Ti2CoCu (space group P4/mmm) by PET-OMat-S (machine-learned potential) -> bulk modulus B0 147 GPa
LaPt5 (space group P6/mmm), under biaxial strain of -3% in the (0001) plane by DFT-PBE -> E_strained − E_unstrained 38.54 meV atom⁻¹, direction-averaged in-plane stress σip (positive for tension) -11.34 GPa
Zr7C3N4 (space group C2/m) by MACE-MPA-0 (machine-learned potential) -> bulk modulus B0 254 GPa
TaS2, two-dimensional crystal by SevenNet-l3i5 (machine-learned potential) -> ΔEf -1.06 eV atom⁻¹
Ga3P2Sb (space group I-4m2), with the lattice vectors of Ga3As2Sb by PET-OMat-S (machine-learned potential) -> C44 42.45 GPa, Poisson's ratio νH in the Hill approximation 0.169, polycrystalline longitudinal elastic wave velocity vl 4.536 km s⁻¹, S-wave velocity of the polycrystalline material 2.862 km s⁻¹, θD from the mean sound velocity 317.2 K
Sn2FeNbO6 (space group P4/mmm), at 3 GPa by WC -> calculated band-gap energy 0.00 eV
InGa3P3Sb (space group Pmm2) by PW91 (remark: doubtful: it includes the strain energy of another functional's geometry) -> ΔEf -0.27 eV atom⁻¹
BiSb3SeTe5 (space group R3m) by MACE-MPA-0+D3(BJ) (machine-learned potential) -> frequency of the lowest Γ-point optical mode (negative values denote imaginary frequencies) 23.13 cm^-1